Relaxed structures from a DFT study of these cases:
- an O vacancy with added H near the interface of SiO2 on Si(001)
- an O vacancy near the interface of SiO2 on Si(001)

They can include metastable forms and reference structures, such as a clean host or a free molecule. Learned potentials proposed many of the starting structures, and made any amorphous part.

A periodic cell (H6O85Si166, charge +2), relaxed in r2SCAN:
257
Lattice="12.1738 0 0 0 12.1738 0 -0.3008 0.1299 29.8115" pbc="T T T"
O 0.956 8.333 0.003
O 5.96 6.086 0.091
Si 9.348 11.256 0.11
O 3.815 1.404 0.189
Si 2.446 8.959 0.414
Si 2.268 0.928 0.526
O 10.414 10.109 0.492
Si 4.472 5.568 0.635
Si 11.72 7.69 0.647
Si 7.104 10.574 0.627
Si 5.296 1.941 0.674
Si 11.904 3.923 0.732
Si 7.447 6.633 0.665
Si 9.555 3.302 0.89
O 9.85 0.335 0.984
Si 2.318 10.993 1.686
Si 3.507 7.349 1.831
Si 6.107 0.095 1.916
Si 1.111 2.436 1.935
Si 7.192 8.599 1.935
Si 10.899 9.444 1.936
Si 8.402 4.98 2.031
Si 12.091 5.877 1.993
Si 4.814 3.745 2.059
Si 9.648 1.406 2.21
Si 4.17 11.57 3.149
Si 5.315 8.017 3.248
Si 0.509 10.425 3.174
Si 2.911 3.141 3.31
Si 1.754 6.645 3.269
Si 9.027 9.097 3.338
Si 7.795 0.695 3.434
Si 11.574 1.782 3.44
Si 6.631 4.294 3.408
Si 10.233 5.559 3.392
Si 3.532 1.224 4.568
Si 5.978 6.184 4.649
Si 1.112 8.553 4.554
Si 4.739 9.811 4.638
Si 10.861 3.676 4.691
Si 2.352 4.914 4.726
Si 8.425 10.966 4.677
Si 12.11 12.115 4.73
Si 7.187 2.487 4.79
Si 9.634 7.345 4.769
Si 1.765 0.607 6.028
Si 5.315 1.839 6.03
Si 0.502 4.302 6.05
Si 4.187 5.53 6.047
Si 11.504 7.973 6.028
Si 2.916 9.157 5.985
Si 6.579 10.373 6.025
Si 9.049 3.071 6.082
Si 7.784 6.737 6.073
Si 10.245 11.557 6.056
Si 9.644 1.226 7.407
Si 1.119 2.45 7.377
Si 4.758 3.68 7.395
Si 8.409 4.898 7.424
Si 12.077 6.132 7.396
Si 3.548 7.35 7.393
Si 7.188 8.562 7.426
Si 10.859 9.755 7.432
Si 2.336 10.96 7.398
Si 5.963 12.199 7.394
Si 2.929 3.084 8.746
Si 7.798 0.639 8.752
Si 11.469 1.846 8.753
Si 6.585 4.26 8.778
Si 10.248 5.52 8.76
Si 1.725 6.72 8.758
Si 5.372 7.93 8.783
Si 9.023 9.151 8.795
Si 0.508 10.383 8.78
Si 4.15 11.569 8.766
Si 3.53 1.253 10.096
Si 7.21 2.448 10.15
Si 10.868 3.683 10.111
Si 2.329 4.895 10.13
Si 1.094 8.53 10.12
Si 4.77 9.756 10.135
Si 8.408 11.005 10.129
Si 12.066 12.215 10.137
Si 5.973 6.081 10.151
Si 9.61 7.302 10.153
Si 1.712 0.679 11.486
Si 5.352 1.821 11.467
Si 9.053 3.099 11.494
Si 0.517 4.265 11.497
Si 4.143 5.474 11.519
Si 7.797 6.67 11.539
Si 11.443 7.911 11.492
Si 2.931 9.123 11.456
Si 6.594 10.376 11.496
Si 10.226 11.636 11.497
Si 2.315 10.975 12.744
Si 7.178 8.532 12.841
Si 10.773 9.754 12.794
Si 9.684 1.321 12.883
Si 1.129 2.479 12.931
Si 4.756 3.616 12.857
Si -0.111 6.069 12.855
Si 3.532 7.324 12.86
Si 5.955 12.193 12.857
Si 8.439 4.858 12.951
Si 0.457 10.409 14.033
Si 7.801 0.747 14.152
Si 6.548 4.206 14.248
Si 1.718 6.654 14.207
Si 5.364 7.93 14.215
Si 8.972 9.158 14.21
Si 4.088 11.497 14.169
Si 11.477 1.951 14.345
Si 3.003 2.972 14.303
Si 10.304 5.498 14.316
Si 0.969 8.561 15.372
Si 8.312 11.07 15.434
Si 6.015 6.105 15.519
Si -0.137 12.152 15.492
Si 2.471 4.87 15.597
Si 9.67 7.368 15.617
Si 4.715 9.704 15.622
Si 3.536 1.05 15.656
Si 7.115 2.408 15.705
Si 10.911 3.763 15.862
Si 10.201 11.435 16.747
Si 7.895 6.514 16.838
Si 2.654 9.276 16.751
Si 6.379 10.94 16.764
Si 11.309 8.528 16.851
Si 1.749 12.207 16.881
Si 5.519 1.062 16.957
Si 8.786 3.495 17.001
Si 4.308 5.508 16.978
Si 0.759 4.418 17.096
O 10.62 9.936 17.271
O 8.328 5.026 17.417
O 2.219 10.699 17.411
H 4.745 4.312 17.762
H 9.974 0.125 17.94
O 0.799 5.85 17.913
O 7.588 7.537 18.083
O 2.544 8.002 18.215
O 6.852 10.191 18.162
O 1.342 0.725 18.3
O 1.135 3.334 18.256
O 11.971 8.167 18.321
O 8.775 2.694 18.47
Si 4.053 7.177 18.647
Si 1.013 7.218 18.703
O 5.213 8.298 18.838
Si 6.804 8.728 18.834
Si 1.669 2.076 19.101
Si 4.68 1.334 19.167
O 3.276 2.177 19.333
O 4.442 12.007 19.771
Si 9.03 3.067 19.993
O 5.78 2.101 20.133
O 3.759 6.583 20.123
O 10.589 3.068 20.318
O 1.099 6.997 20.263
O 7.537 8.912 20.265
O 0.837 1.974 20.498
O 8.356 4.432 20.465
H 2.274 10.942 20.571
O 6.103 5.727 20.75
O 8.251 1.786 21.009
Si 3.597 11.365 21.024
O 10.684 0.694 21.204
Si 11.568 2.09 21.178
O 8.45 11.301 21.154
Si 4.735 6.338 21.4
Si 6.561 2.088 21.525
Si 7.251 4.936 21.54
Si 8.046 9.748 21.552
Si 9.173 0.439 21.7
O 4.41 10.127 21.656
Si 0.811 7.173 21.837
O 11.476 7.714 22.006
O 3.463 0.343 22.159
O 6.686 3.542 22.182
O 5.114 7.688 22.176
O 4.095 5.21 22.347
O 9.356 9.147 22.252
O 1.943 8.197 22.382
O 5.992 1.026 22.59
O 0.913 5.72 22.556
O 6.821 9.736 22.587
O 11.705 2.697 22.655
O 7.78 5.88 22.72
Si 5.283 9.224 22.655
O 4.047 2.652 23.142
Si 10.453 8.315 23.093
Si 4.434 1.093 23.2
O 9.949 4.619 23.173
O 8.997 0.675 23.268
H 1.959 8.362 23.33
Si 3.95 4.191 23.597
Si 10.989 3.569 23.823
Si 8.96 5.729 23.829
O 9.727 7.139 23.945
Si 1.155 5.304 24.105
O 11.297 9.22 24.14
O 2.488 4.421 24.232
O 4.888 9.379 24.22
O 11.296 0.284 24.421
Si 9.864 1.001 24.621
O -0.063 4.379 24.643
O 4.297 0.413 24.659
O 5.085 4.478 24.713
O 10.119 2.588 24.76
O 1.715 11.994 24.911
O 1.242 6.676 24.95
O 4.799 7.018 25.138
O 8.403 5.225 25.245
Si 5.409 8.477 25.48
O 7.037 8.497 25.589
Si 0.235 12.165 25.563
Si 3.104 12.266 25.731
Si 11.17 9.385 25.766
O 9.078 0.475 25.891
Si 4.957 5.596 25.887
O 9.577 9.413 26.014
O -0.249 10.754 26.233
Si 1.133 7.368 26.424
O 0.332 1.315 26.526
O 11.863 8.111 26.51
O 2.254 8.534 26.464
Si 8.07 9.273 26.587
O 2.923 1.396 26.679
Si 7.773 5.103 26.738
O 3.316 10.994 26.694
O 3.671 5.217 26.758
O 6.291 5.751 26.768
O 7.465 10.769 26.758
O 4.802 8.945 26.905
O 7.499 3.565 27.137
Si 8.276 12.106 27.177
Si 3.309 9.478 27.258
Si 1.574 1.915 27.437
O 1.37 6.19 27.521
O 1.749 3.536 27.597
O 7.274 1.057 27.729
Si 2.465 4.997 27.804
O 8.751 5.897 27.752
O 8.186 8.492 27.991
O 9.314 11.714 28.346
Si 7.291 2.541 28.378
Si 8.737 7.177 28.79
O 2.981 9.393 28.834
O 1.29 1.182 28.85
H -0.17 4.299 29.135
O 5.891 2.633 29.207
H 6.022 10.484 29.19
O 8.559 2.827 29.328
O 3.132 5.185 29.265
O 10.263 7.448 29.321

A periodic cell (H6O85Si166, charge +2), relaxed in HSE06:
257
Lattice="12.1738 0 0 0 12.1738 0 -0.3008 0.1299 29.8115" pbc="T T T"
O 0.955 8.336 0.034
O 5.965 6.096 0.119
Si 9.356 11.268 0.131
O 3.822 1.392 0.229
Si 2.444 8.964 0.43
O 10.426 10.135 0.528
Si 2.273 0.926 0.553
Si 4.476 5.574 0.643
Si 5.302 1.933 0.698
Si 7.45 6.642 0.687
Si 11.716 7.698 0.669
Si 7.115 10.578 0.654
Si 11.902 3.925 0.769
Si 9.556 3.313 0.925
O 9.836 0.359 0.994
Si 2.32 10.992 1.71
Si 3.508 7.351 1.843
Si 6.111 0.092 1.942
Si 1.112 2.436 1.96
Si 12.089 5.884 2.015
Si 7.195 8.604 1.958
Si 10.903 9.451 1.96
Si 4.815 3.748 2.067
Si 8.403 4.992 2.057
Si 9.646 1.413 2.232
Si 0.514 10.423 3.196
Si 4.172 11.567 3.167
Si 2.916 3.144 3.322
Si 1.758 6.648 3.283
Si 5.314 8.018 3.261
Si 6.629 4.296 3.422
Si 10.235 5.565 3.412
Si 9.029 9.098 3.358
Si 7.796 0.695 3.456
Si 11.576 1.779 3.455
Si 3.534 1.225 4.578
Si 1.117 8.552 4.569
Si 10.862 3.676 4.7
Si 2.354 4.915 4.737
Si 5.977 6.186 4.659
Si 4.74 9.809 4.652
Si 8.427 10.965 4.693
Si 12.111 12.114 4.746
Si 7.187 2.491 4.802
Si 9.636 7.348 4.787
Si 1.768 0.609 6.036
Si 5.315 1.839 6.037
Si 11.508 7.974 6.04
Si 2.918 9.156 5.997
Si 6.58 10.372 6.035
Si 9.05 3.073 6.089
Si 0.504 4.302 6.056
Si 4.188 5.531 6.055
Si 7.783 6.738 6.082
Si 10.245 11.556 6.068
Si 9.643 1.227 7.412
Si 1.12 2.451 7.38
Si 4.758 3.68 7.399
Si 8.41 4.898 7.428
Si 12.079 6.131 7.401
Si 3.549 7.35 7.4
Si 7.188 8.562 7.433
Si 10.86 9.754 7.44
Si 2.337 10.961 7.404
Si 5.963 12.199 7.398
Si 2.93 3.084 8.747
Si 7.798 0.639 8.753
Si 11.469 1.847 8.753
Si 6.586 4.259 8.778
Si 10.248 5.52 8.761
Si 1.726 6.718 8.76
Si 5.373 7.929 8.787
Si 9.024 9.149 8.797
Si 0.509 10.384 8.783
Si 4.151 11.57 8.768
Si 3.53 1.253 10.093
Si 7.21 2.447 10.148
Si 10.868 3.682 10.108
Si 2.329 4.893 10.128
Si 5.974 6.078 10.148
Si 1.094 8.529 10.116
Si 4.771 9.756 10.133
Si 8.409 11.006 10.125
Si 12.065 12.217 10.135
Si 9.609 7.3 10.15
Si 2.931 9.12 11.448
Si 1.711 0.681 11.479
Si 5.352 1.82 11.462
Si 9.053 3.098 11.488
Si 0.517 4.263 11.49
Si 4.144 5.471 11.512
Si 7.797 6.666 11.534
Si 11.443 7.91 11.484
Si 6.594 10.377 11.489
Si 10.225 11.638 11.491
Si 2.314 10.974 12.727
Si -0.112 6.067 12.842
Si 3.532 7.32 12.847
Si 7.178 8.531 12.826
Si 10.772 9.753 12.78
Si 5.956 12.193 12.849
Si 9.684 1.322 12.875
Si 1.127 2.478 12.922
Si 4.755 3.614 12.85
Si 8.438 4.853 12.944
Si 0.458 10.409 14.013
Si 7.8 0.749 14.143
Si 6.547 4.2 14.24
Si 1.717 6.652 14.189
Si 5.364 7.927 14.197
Si 8.971 9.156 14.191
Si 4.086 11.494 14.151
Si 11.476 1.951 14.335
Si 3.001 2.971 14.291
Si 10.305 5.494 14.301
Si 0.97 8.56 15.347
Si 8.312 11.067 15.413
Si 6.017 6.104 15.5
Si -0.139 12.146 15.472
Si 3.532 1.044 15.634
Si 2.467 4.871 15.58
Si 9.668 7.365 15.592
Si 4.71 9.702 15.597
Si 7.111 2.403 15.7
Si 10.91 3.765 15.849
Si 2.652 9.273 16.733
Si 6.375 10.937 16.732
Si 10.202 11.423 16.725
Si 7.898 6.513 16.819
Si 11.309 8.521 16.82
Si 5.509 1.05 16.94
Si 4.305 5.509 16.95
Si 1.747 12.201 16.858
Si 8.785 3.496 16.992
Si 0.76 4.417 17.087
O 10.622 9.925 17.241
O 8.33 5.027 17.395
O 2.221 10.696 17.384
H 4.736 4.316 17.736
H 9.977 0.109 17.918
O 0.816 5.839 17.917
O 7.595 7.542 18.058
O 6.844 10.186 18.126
O 1.135 3.322 18.233
O 2.548 7.998 18.187
O 1.339 0.72 18.273
O 11.972 8.152 18.284
O 8.772 2.7 18.462
Si 4.058 7.175 18.62
Si 1.017 7.219 18.684
O 5.22 8.29 18.808
Si 6.808 8.73 18.805
Si 1.664 2.066 19.08
Si 4.667 1.308 19.159
O 3.27 2.163 19.312
O 4.413 11.993 19.776
Si 9.024 3.059 19.987
O 5.777 2.062 20.119
O 3.775 6.575 20.094
O 1.098 7.029 20.247
O 7.542 8.93 20.231
O 10.581 3.055 20.307
O 0.826 1.964 20.472
O 8.357 4.423 20.466
H 2.25 10.948 20.603
O 6.12 5.74 20.747
O 8.246 1.78 21.005
Si 3.58 11.362 21.041
O 10.68 0.691 21.201
Si 11.565 2.084 21.164
O 8.446 11.304 21.166
Si 4.739 6.333 21.379
Si 6.552 2.073 21.511
Si 7.249 4.924 21.535
Si 8.037 9.747 21.533
Si 9.173 0.44 21.706
O 4.389 10.123 21.671
Si 0.791 7.204 21.817
O 11.445 7.707 21.987
O 3.465 0.343 22.173
O 6.666 3.531 22.151
O 5.086 7.682 22.168
O 9.338 9.141 22.238
O 4.104 5.194 22.312
O 1.884 8.263 22.364
O 0.927 5.76 22.541
O 5.987 1.029 22.593
O 11.705 2.698 22.635
O 6.806 9.718 22.556
O 7.77 5.84 22.737
Si 5.271 9.212 22.652
O 4.047 2.653 23.15
Si 10.429 8.306 23.079
Si 4.433 1.097 23.21
O 9.952 4.615 23.178
O 9.013 0.683 23.274
H 1.875 8.449 23.305
Si 3.955 4.197 23.577
Si 11.003 3.57 23.81
Si 8.957 5.713 23.836
O 9.703 7.133 23.927
Si 1.167 5.325 24.082
O 11.274 9.204 24.131
O 2.496 4.442 24.202
O 4.901 9.366 24.22
O 11.305 0.289 24.438
Si 9.876 1.008 24.628
O -0.044 4.388 24.61
O 4.293 0.422 24.671
O 5.086 4.498 24.689
O 10.145 2.591 24.756
O 1.255 6.682 24.945
O 1.718 12 24.923
O 4.799 7.024 25.171
O 8.424 5.217 25.262
Si 5.409 8.484 25.497
O 7.033 8.513 25.618
Si 0.24 12.158 25.577
Si 3.103 12.27 25.743
Si 11.169 9.369 25.757
O 9.09 0.49 25.901
Si 4.961 5.589 25.886
O 9.582 9.398 26.027
O -0.246 10.737 26.218
Si 1.143 7.361 26.42
O 11.871 8.099 26.495
O 2.253 8.532 26.483
O 0.34 1.291 26.558
Si 8.078 9.279 26.607
O 2.924 1.393 26.697
O 3.304 10.996 26.703
Si 7.782 5.101 26.751
O 3.685 5.181 26.756
O 6.298 5.733 26.759
O 7.492 10.781 26.773
O 4.794 8.963 26.913
O 7.511 3.569 27.166
Si 8.299 12.117 27.193
Si 3.301 9.484 27.272
Si 1.579 1.908 27.459
O 1.388 6.178 27.506
O 1.754 3.528 27.618
O 7.302 1.067 27.748
Si 2.478 4.987 27.805
O 8.744 5.909 27.766
O 8.191 8.499 28.009
Si 7.303 2.546 28.405
O 9.326 11.719 28.367
Si 8.737 7.183 28.806
O 2.971 9.402 28.846
O 1.304 1.185 28.877
O 5.902 2.613 29.231
H -0.176 4.294 29.17
H 6.032 10.489 29.221
O 3.147 5.199 29.261
O 10.258 7.453 29.347
O 8.558 2.852 29.361

A periodic cell (H6O85Si166, charge +1, net moment 1 μB), relaxed in HSE06:
257
Lattice="12.1738 0 0 0 12.1738 0 -0.3008 0.1299 29.8115" pbc="T T T"
O 0.972 8.34 0.031
O 5.984 6.089 0.126
Si 9.365 11.271 0.129
O 3.828 1.387 0.235
Si 2.462 8.97 0.428
O 10.431 10.13 0.515
Si 2.277 0.927 0.554
Si 5.306 1.929 0.708
Si 4.496 5.567 0.651
Si 7.469 6.636 0.692
Si 11.731 7.696 0.658
Si 7.125 10.576 0.653
Si 11.909 3.919 0.77
Si 9.563 3.308 0.928
O 9.852 0.35 1.004
Si 2.326 10.992 1.711
Si 3.52 7.349 1.838
Si 6.118 0.086 1.945
Si 10.912 9.447 1.948
Si 1.119 2.433 1.964
Si 12.1 5.883 2.009
Si 7.207 8.601 1.957
Si 4.824 3.743 2.077
Si 8.414 4.985 2.062
Si 9.654 1.409 2.237
Si 0.519 10.419 3.192
Si 4.178 11.562 3.168
Si 2.922 3.139 3.327
Si 1.768 6.644 3.277
Si 5.325 8.012 3.258
Si 6.64 4.288 3.426
Si 10.249 5.561 3.412
Si 9.042 9.095 3.353
Si 7.805 0.689 3.458
Si 11.583 1.776 3.46
Si 3.541 1.218 4.58
Si 1.124 8.547 4.563
Si 4.747 9.802 4.649
Si 10.871 3.672 4.704
Si 2.359 4.912 4.735
Si 5.983 6.177 4.657
Si 8.437 10.959 4.692
Si 12.117 12.108 4.745
Si 7.196 2.482 4.805
Si 9.646 7.344 4.783
Si 1.773 0.601 6.036
Si 5.322 1.829 6.038
Si 11.518 7.967 6.037
Si 2.925 9.149 5.992
Si 6.587 10.362 6.031
Si 9.058 3.066 6.091
Si 0.513 4.297 6.058
Si 4.192 5.522 6.053
Si 7.791 6.729 6.073
Si 10.254 11.55 6.07
Si 9.651 1.221 7.415
Si 1.127 2.444 7.381
Si 4.759 3.668 7.396
Si 8.415 4.894 7.424
Si 12.087 6.125 7.4
Si 3.554 7.342 7.395
Si 7.191 8.548 7.424
Si 10.87 9.745 7.439
Si 2.343 10.953 7.401
Si 5.97 12.186 7.395
Si 7.804 0.625 8.751
Si 11.477 1.842 8.757
Si 2.936 3.067 8.753
Si 6.584 4.26 8.766
Si 10.256 5.509 8.757
Si 1.735 6.711 8.759
Si 5.375 7.922 8.781
Si 9.029 9.127 8.783
Si 0.52 10.372 8.784
Si 4.156 11.559 8.765
Si 3.534 1.232 10.103
Si 7.206 2.446 10.125
Si 10.877 3.678 10.114
Si 2.342 4.884 10.123
Si 5.969 6.074 10.145
Si 9.619 7.286 10.147
Si 1.104 8.517 10.121
Si 4.765 9.745 10.129
Si 8.413 10.974 10.109
Si -0.098 12.207 10.13
Si 1.717 0.647 11.496
Si 5.359 1.835 11.455
Si 9.041 3.083 11.468
Si 0.538 4.257 11.489
Si 4.14 5.481 11.522
Si 7.8 6.653 11.518
Si 11.453 7.887 11.485
Si 2.936 9.109 11.463
Si 6.59 10.367 11.472
Si 10.236 11.589 11.464
Si 9.656 1.268 12.808
Si 7.167 8.516 12.801
Si 10.806 9.73 12.787
Si 2.301 10.938 12.767
Si 5.966 12.202 12.818
Si 1.147 2.466 12.911
Si 4.751 3.628 12.854
Si 8.426 4.835 12.93
Si -0.078 6.057 12.851
Si 3.522 7.318 12.881
Si 7.805 0.721 14.135
Si 8.968 9.143 14.139
Si 0.477 10.297 14.097
Si 4.111 11.533 14.115
Si 11.454 1.851 14.22
Si 5.375 7.929 14.201
Si 2.999 3.016 14.311
Si 6.536 4.213 14.258
Si 10.319 5.436 14.251
Si 1.706 6.683 14.26
Si 8.351 11.043 15.41
Si -0.121 12.117 15.431
Si 5.986 6.109 15.548
Si 9.688 7.343 15.48
Si 4.74 9.762 15.529
Si 3.552 1.081 15.608
Si 2.437 4.9 15.64
Si 1.025 8.528 15.57
Si 7.093 2.38 15.687
Si 10.865 3.596 15.708
Si 6.417 10.901 16.724
Si 10.25 11.398 16.712
Si 1.759 0.087 16.809
Si 7.958 6.495 16.751
Si 2.808 9.347 16.816
Si 5.517 1.015 16.938
Si 8.789 3.448 16.944
Si 11.227 8.428 16.902
Si 0.615 4.272 16.959
Si 4.267 5.555 17.036
O 8.384 4.998 17.313
O 10.686 9.919 17.25
O 2.308 10.812 17.333
O 0.104 5.654 17.639
H 4.716 4.337 17.775
H 10.004 0.099 17.892
O 7.837 7.558 17.991
O 6.876 10.127 18.112
O 1.294 0.767 18.221
O 1.14 3.356 18.211
O 3.065 8.425 18.162
O 8.793 2.7 18.444
O 11.336 7.85 18.431
Si 4.133 7.305 18.651
Si 7.013 8.675 18.803
Si 11.552 6.326 18.922
O 5.525 8.077 18.985
Si 1.647 2.089 19.051
Si 4.659 1.298 19.154
O 3.256 2.144 19.297
O 4.422 11.993 19.807
Si 9.008 3.093 19.966
O 5.764 2.072 20.113
O 3.694 6.735 20.138
O 0.388 6.275 20.18
O 7.818 8.922 20.187
O 10.557 3.115 20.327
O 8.293 4.438 20.428
O 0.811 2.01 20.451
H 2.2 11.027 20.591
O 6.051 5.743 20.759
O 8.238 1.81 21
H 2.37 7.98 21.008
Si 3.54 11.381 21.047
O 8.475 11.342 21.139
O 10.684 0.746 21.202
Si 11.561 2.142 21.162
Si 4.682 6.37 21.38
Si 6.541 2.089 21.502
Si 7.205 4.94 21.521
Si 8.092 9.783 21.515
Si 0.532 6.958 21.634
Si 9.179 0.48 21.695
O 1.67 8.098 21.656
O 4.268 10.094 21.69
O 11.305 7.638 22.038
O 3.458 0.358 22.188
O 6.645 3.545 22.151
O 5.055 7.683 22.225
O 4.029 5.219 22.297
O 9.324 9.251 22.385
O 6.756 9.758 22.395
O 5.981 1.049 22.592
O 11.705 2.747 22.639
O 0.847 5.729 22.633
Si 5.247 9.234 22.629
O 7.764 5.848 22.713
Si 4.429 1.121 23.212
O 4.041 2.678 23.155
O 9.971 4.674 23.205
Si 10.388 8.321 23.157
O 9.008 0.691 23.267
Si 3.921 4.225 23.57
Si 10.997 3.598 23.829
Si 8.924 5.734 23.844
O 9.611 7.176 24.007
O 2.475 4.439 24.231
Si 1.139 5.321 24.154
O 11.295 9.178 24.184
O 4.979 9.425 24.215
O 11.302 0.314 24.446
Si 9.866 1.022 24.62
O 4.297 0.452 24.679
O 10.111 2.607 24.739
O -0.059 4.363 24.691
O 5.063 4.553 24.667
O 1.719 12.041 24.923
O 1.242 6.657 25.03
O 8.368 5.197 25.249
O 4.808 7.076 25.178
Si 5.438 8.528 25.494
O 7.062 8.524 25.632
Si 0.243 12.187 25.579
Si 3.104 0.122 25.745
Si 11.197 9.387 25.798
O 9.084 0.502 25.897
Si 4.943 5.631 25.875
O 9.609 9.428 26.076
O -0.229 10.769 26.235
Si 1.156 7.379 26.473
O 2.282 8.533 26.522
O 0.34 1.321 26.563
O 11.895 8.137 26.57
Si 8.098 9.292 26.626
O 2.929 1.416 26.706
Si 7.755 5.109 26.747
O 3.665 5.228 26.746
O 3.295 11.021 26.707
O 6.273 5.742 26.767
O 7.499 10.789 26.789
O 4.822 9.019 26.908
O 7.495 3.581 27.182
Si 8.304 12.13 27.194
Si 3.321 9.51 27.278
Si 1.582 1.931 27.463
O 1.758 3.551 27.626
O 1.394 6.21 27.585
O 8.734 5.924 27.746
O 7.302 1.075 27.751
Si 2.484 5.009 27.82
O 8.198 8.511 28.031
Si 7.302 2.551 28.413
O 9.335 11.742 28.37
Si 8.746 7.183 28.804
O 1.308 1.203 28.88
O 3.003 9.43 28.859
O 5.906 2.613 29.244
H -0.172 4.282 29.169
H 6.041 10.488 29.22
O 3.183 5.178 29.267
O 10.272 7.442 29.339
O 8.564 2.848 29.364
